Simulation summary

## As5 Fe4 Ni8 in C2/m, no. 12
PBE results
magnetic moment: 0.00 μB per atom

## fluoroperovskite cesium calcium fluoride
PET-OMat-S (machine-learned potential) results
longitudinal speed of sound in a polycrystal: 4.575 km/s
transverse speed of sound in a polycrystal: 2.611 km/s
elastic Debye temperature: 322.4 K

## Nb1 S3 Te1 W1 in P3m1, no. 156
PBE results
density of states within about 0.2 eV of the Fermi level: 0.467 states/eV per atom

## ordered Ca0.5Sr0.5O2 in I422, no. 97, uniaxially strained by +3% along [001]
optB86b-vdW results
volume: 12.9 Å³ per atom

## paraelectric antimony sulfide iodide, uniaxially strained by +2.4% along [010]
r2SCAN+D3(BJ) results
computed smallest direct gap: 1.972 eV
measured: unstrained SbSI (paraelectric, Pnma): smallest direct gap 1.88 eV (along c, 298 K, E parallel to c, absorption edge)

## PZT 50/50 in P4/mmm, no. 123
PBEsol results
electron effective mass: 0.27 electron masses

## Li in Im-3m, started as bcc
PW91 results
density of states within about 0.4 eV of the Fermi level: 0.482 states/eV per atom
shear modulus (Hill average): 4.33 GPa
Young's modulus (Hill average): 11.77 GPa
elastic constant C11: 14.87 GPa
elastic constant C12: 13.32 GPa
elastic constant C44: 11.00 GPa
measured: shear modulus 4.24 GPa, Young's modulus 11.47 GPa, C11 13.5 GPa (bcc, 298 K), C12 11.44 GPa (bcc, single crystal, 298 K), C44 8.8 GPa (300 K)

## ordered Ga0.5Al0.5N in P3m1, no. 156, pressurized to 0.5 GPa
PBE results
volume: 11.2 Å³ per atom

## Al3 Eu1 Ru1 in P4/mmm, no. 123
PBE+U results
formation energy: -0.33 eV per atom

## Ge4 Ni1 Ru1 in R-3m, no. 166
WC results
remark: doubtful: it includes the strain energy of another functional's geometry
formation energy: -0.16 eV per atom

## F5 Fe1 Ga1 in Cmcm, no. 63
PBE+U results
largest spin moment on one atom: 3.790 μB

## In1 O4 Sc1 Zn1 in R3m, no. 160
PBEsol results
hole mass (harmonic mean over directions): 1.886 m_e

## Ga4P3As in P-4m2, -2.4% biaxial strain in the (001) plane
LDA results
strain normal to the (001) plane: 2.120 %

## cadmium phosphide in Pn-3m, no. 224
PBE+D3 results
remark: doubtful
density of states within about 0.2 eV of the Fermi level: 0.109 states/eV per atom

## Ge1 Se1 Sn3 Te3 in R3m, no. 160
PBEsol results
lattice constant a: 8.655 Å
lattice constant c: 10.85 Å
density: 6.305 g/cm³
mean distance to the nearest neighbour: 2.848 Å
shortest distance from Sn to its first shell of neighbours: 2.848 Å
longest distance from Sn to its first shell of neighbours: 3.326 Å

## silicon carbide in Pmma, no. 51
LAK results
computed band gap: 0.00 eV
measured: SiC (hexagonal, P63mc): band gap 3.0 eV (293 K)

## O6 Ru1 Sn1 Sr2 in I4/m, no. 87, +1.6% uniaxial deformation along [001], cell otherwise fixed
PBE results
magnetic moment: 0.20 μB per atom

## Hf1 O8 Si1 Ti2 in C2/m, no. 12, +1% equibiaxial strain in (001)
PBE results
volume: 10.5 Å³ per atom

## Al1 As2 In2 Sb1 in I-4m2, no. 119, -1% equibiaxial strain in (001)
PBE results
strain normal to the (001) plane: 1.051 %

## chalcopyrite CuBS2
PBEsol results
remark: doubtful: it includes the strain energy of another functional's geometry
formation energy: -0.42 eV per atom

## K2 Nb1 O6 Sb1 in P4/mmm, no. 123
SevenNet-0 (machine-learned potential) results
elastic constant C44: 90.72 GPa

## BaCaHf2O6 in P4/mmm, on the lattice of BaCaTi2O6
r2SCAN results
computed band gap: 4.41 eV

## ZnTe in F-43m, -1.5% uniaxial strain along [110]
PBE0@PBE results
computed smallest direct gap: 2.619 eV
measured: unstrained ZnTe (F-43m): band gap 2.26 eV (298 K)

## LiHNb2O6 in R3, at 1.5 GPa
TPSS results
hole mass (harmonic mean over directions): 1.686 m_e

## ordered Ge0.5Si0.5C in P-6m2, no. 187, uniaxially strained by +0.5% along [0001]
PBE+D3(BJ) results
lattice constant a: 3.161 Å
lattice constant c: 6.722 Å
density: 3.561 g/cm³
mean distance to the nearest neighbour: 1.825 Å
shortest distance from Si to its first shell of neighbours: 1.825 Å
longest distance from Si to its first shell of neighbours: 1.825 Å

## Nb1 S2 Se6 W3 in Pm, no. 6
GFN1-xTB (tight binding) results
volume: 18.0 Å³ per atom

## YAg2P2 in I4/mmm
r2SCAN results
formation energy: -0.50 eV per atom

## C4 Ta1 V3 in P-6m2, no. 187, with the lattice vectors of TaNb3C4
revPBE results
density of states within about 0.2 eV of the Fermi level: 0.749 states/eV per atom

## Co5 Fe2 Ni1 in P4/mmm, no. 123, +2% uniaxial deformation along [001], cell otherwise fixed
PBEsol results
magnetic moment: 1.70 μB per atom

## Ag2 Li1 P1 S4 in I-42m, no. 121
PBE results
remark: doubtful: it includes the strain energy of another functional's geometry
formation energy: -0.43 eV per atom

## ordered Hf0.75Ti0.25N in Cmmm, no. 65
PBE results
density of states within about 0.2 eV of the Fermi level: 0.372 states/eV per atom

## Al4 As1 P2 Sb1 in P-42m, no. 111
PBE+D3 results
volume: 23.6 Å³ per atom